We ran PBEsol on GeMgO3 (space group R32, #155) and found that its average electron effective mass is 0.30 m₀.
When F6IrTl3 (space group Fm-3m, #225) is calculated with PBEsol, the average electron effective mass is 0.48 m₀.
We ran TASK on Cd2Zn2S3Se (space group P3m1) and found that its average electron effective mass is 0.22 m₀.
When Bi2ClLaO4 (space group P4/mmm, #123) is calculated with PBE+U, the average electron effective mass is 0.29 m₀.
We ran r2SCAN+D3(BJ)-ATM on fluorite-type Cl2Sr (+2% biaxial strain in the (001) plane, other dimensions held) and found that its average electron effective mass is 0.40 m₀.
We ran PBEsol on Al2LiNaS4 (space group C222_1, #20) and found that its average electron effective mass is 0.34 m₀.
We ran GLLB-SC on MoS4W (space group Cm, #8) (-3.6% biaxial strain in the (100) plane) (remark: doubtful) and found that its average electron effective mass is 0.51 m₀.
When wurtzite AlN (space group P63mc) is calculated with PBEsol+D3(BJ), the average electron effective mass is 0.31 m₀.